atomic H adsorbed on Ru/Si-terminated CsCl-type RuSi(110) precovered with 3.1 PF3 per nm², surface cell area 0.97 nm² | RPBE//rev-vdW-DF2 (remark: the same calculation in rev-vdW-DF2 missed its lab check on clean surfaces) | formation energy (against H2(g)): -0.02 eV | change in adsorption energy from the clean surface (positive if weaker): 0.07 eV